[r2SCAN on r2SCAN+rVV10 geometries] a free-standing (001) film of 6 cation layers cut from polar orthorhombic (Pca21) HfO2, polar axis c, 1×2 cell, with 2 × (OH⁻ added on the positive face and H⁺ added on the negative face), doped with 2 Sc for Hf and 1 O vacancy per 52 Å² cell, dopants in the outermost cation layer at the polarization's negative face (remark: not checked against measurements; sensitive to the arrangement of H): vacuum-level step change ΔΔE_vac (doped minus undoped, positive minus negative side of the polarisation) = 0.05 eV
[HSE06 ΔSCF on r2SCAN+rVV10 geometries] Ta2O5 (amorphous, 4.7 surface OH per nm²), surface Ta atom (bonded to 5 O, and to Cl of the adsorbate; 1.9 Å below the adsorbate-free surface's top heavy atom) beside intact adsorbed HfCl4, coverage 0.79 per nm² (remark: its lab check passed, but had no case like this; one small patch, and a learned potential made the glass; the surface is metastable, as it has a lower form; its calibration, in a metal, may not carry over; less sure for a transition metal in a compound): Ta 4f7/2 core-level binding energy (CLBE, from the surface's pre-adsorption vacuum level, aligned to one measured peak) = 31.13 eV
[r2SCAN molecular dynamics] clean Ru(0001) surface after addition of 5.3 Cl/nm², recoil ejection of RuCl from the surface, kick along the outward normal to the group fragment of 1 Ru and 1 Cl as a whole with ligands that it shared with its neighbours, which has 9 Ru-Ru and 2 Cl-Ru bonds to the surface and whose Ru lies 1.96 Å below the highest atom, 0.76 nm² cell at 0 K, one trajectory after a recoil of 9.321 eV: force pulling the fragment of 1 Ru and 1 Cl back (at 15.41 fs) = 3.38 eV/Å, force pulling the fragment of 1 Ru and 1 Cl back (at 31.72 fs) = 2.70 eV/Å, force pulling the fragment of 1 Ru and 1 Cl back (at 49.36 fs) = 2.64 eV/Å, force pulling the fragment of 1 Ru and 1 Cl back (at 69.58 fs) = 2.45 eV/Å, force pulling the fragment of 1 Ru and 1 Cl back (at 91.24 fs) = 2.18 eV/Å, force pulling the fragment of 1 Ru and 1 Cl back (at 118.25 fs) = 1.78 eV/Å
[ωB97M-V/SMD//B3LYP-D4 with 12 explicit outer waters] [Al(H2O)6]³⁺(aq) + C8H4O4²⁻(aq) ⇌ [Al(C8H4O4)(H2O)4]⁺(aq) + 2 H2O, ligand, in any protonation state: phthalate (remark: this method missed its lab check; the method's mean absolute error on like measurements is 2.5 log units): log10 K_assoc at T = 25 °C = 6.1, standard reaction Gibbs energy at 25 °C = -34.9 kJ mol⁻¹